Simulation summary

Compound & Case & Method & Remark & Thermochemical threshold at 0 K [eV] \\
\hline
the gas-phase dissociative ionization e⁻ + TiCl4(PMe3) → TiCl3(PMe3)⁺ + Cl + 2 e⁻ & - & B2GP-PLYP-D3(BJ)//ωB97X-D3(BJ) & not checked against measurements & 10.09 \\
gas-phase dissociative ionization e⁻ + SnH3Me → SnH2Me + H⁺ + 2 e⁻ & - & CCSD(T)//ωB97X-D3(BJ) & not checked against measurements & 16.84 \\
dissociative ionization of gaseous SnCl$_2$(CO) by electron impact to give SnCl$_2$ + CO⁺ + 2 e⁻ & - & B2GP-PLYP-D3(BJ)//ωB97X-D3(BJ) & not checked against measurements & 14.23 \\
gas-phase DI process e⁻ + Te(CF$_3$)Cl → 2e⁻ + TeCl⁺ + CF$_3$ & - & CCSD(T)//ωB97X-D3(BJ) & not checked against measurements & 10.92 \\
gas-phase dissociative ionization e⁻ + Me2O → CH2OMe + H⁺ + 2 e⁻ & parent molecule: dimethyl ether & B2GP-PLYP-D3(BJ)//ωB97X-D3(BJ) & this method's mean absolute error is over its lab check's limit & 17.56 \\
dissociative electron attachment to gas-phase CH$_3$CF$_2$CH$_3$ yielding F⁻ and CH$_3$CFCH$_3$ & parent molecule: 2,2-difluoropropane & r2SCAN-D4//ωB97X-D3(BJ) & not checked against measurements & 1.74 \\
gas-phase dissociative electron attachment e⁻ + MoCp(allyl)(CO) → MoCp(CO)⁻ + allyl & - & PBE0-D3(BJ)//ωB97X-D3(BJ) & not checked against measurements; a ground state's spin is unsure & 2.53 \\
electron-impact ion-pair formation from gas-phase C$_2$F$_3$Br giving C$_2$F$_3$⁺ and Br⁻ & parent molecule: bromotrifluoroethylene & B2GP-PLYP-D3(BJ)//ωB97X-D3(BJ) & not checked against measurements; a ground state's spin is unsure & 10.15 \\